DFT results

At the r²SCAN level, rhombohedral Ga2CaAs2 in R-3m (T = 600 K) shows a force from third-order IFCs as % of that from second-order IFCs at classical thermal displacements of 27, a 100 × τ_4ph⁻¹/τ_total⁻¹ for heat-carrying modes of 12 and a tunnelling contribution as a percentage of thermal conductivity of 5.